Nb₆GaBi [Pm3̄, No. 200] by DFT-r2SCAN -> density of states within about 0.2 eV of the Fermi energy 1.330 states/eV per atom
TiRhCu₂ [P4/mmm, No. 123] by DFT-PBEsol -> density of states within about 0.2 eV of the Fermi energy 0.977 states/eV per atom, Fermi-surface average of vF 2.261 10⁵ m/s, Hill shear modulus 53.02 GPa, modulus of elasticity (Hill average) 145.6 GPa, C11 252.5 GPa, C12 165.0 GPa
CaRu₂As₂ [I4/mmm, No. 139] by MS-B86bl -> density of states within about 0.2 eV of the Fermi energy 0.287 states/eV per atom
YCuIn [C2/m, No. 12] by DFT (LDA) -> density of states within about 0.2 eV of the Fermi energy 0.600 states/eV per atom